Formula	Symmetry	System	Method	Remark	EA [eV]
BeZn3SeTe3	Cm	(010) surface, 10.3 Å film	r²SCAN	-	3.23
ScSiSe3	-	germanium atom occupying a silicon lattice site in a sheet, substituted fraction x = 1/8	r2SCAN+D3(BJ)	-	4.87
(11-20)-oriented OsRuSrO6 surface	#149	d_slab = 10.5 Å	HSE06	doubtful	4.03
(1 0 0)-oriented CoCuBaF6 surface	#5	d_slab = 11.2 Å	PBEsol	-	5.40